Simulation summary

Formula, Case, Theory, Shortest center-to-ligand Cl-F distance [angstrom], Longest Cl–F distance from the central atom to a ligand [angstrom], Smallest angle subtended at chlorine by two bonded fluorine atoms [degrees], ∠(F–Cl–F)_max [degrees]
gaseous ClF5⁻, "doublet, anion of: chlorine pentafluoride", ωB97X-D3(BJ), 1.751, 2.157, 89, 179
gaseous ClF5, name: chlorine pentafluoride, ωB97X-D3(BJ), 1.600, 1.657, 86, 172
gaseous ClF3⁻, "doublet, anion of: chlorine trifluoride", ωB97X-D3(BJ), 1.795, 2.161, 91, 178